Calculated properties

* MgCdZn2Te4 in R3m, neutral Mg vacancy, 32-atom cell: r²SCAN (remark: doubtful: the moment doesn't fit the electron count, so bands are partly filled on this k-mesh) net spin magnetisation per cell 1.482 μB, maximum local spin moment 0.175 μB
* scandium carbide Sc4C3 in #220, Br on the C site (BrC), sublattice concentration 1/12: PBEsol (remark: doubtful: the moment doesn't fit the electron count, so bands are partly filled on this k-mesh) net spin magnetisation per cell 0.897 μB, maximum local spin moment 0.055 μB
* MoSTe in P3m1, neutral Mo-on-Te antisite (site 1 of 3), 36-atom cell: r²SCAN (remark: doubtful) net spin magnetisation per cell 2 μB, maximum local spin moment 1.108 μB
* NaBa4B3N6 in #229, neutral N interstitial (N_i), 28-atom simulation cell: r²SCAN+D3(BJ)-ATM net spin magnetisation per cell 1 μB, maximum local spin moment 0.290 μB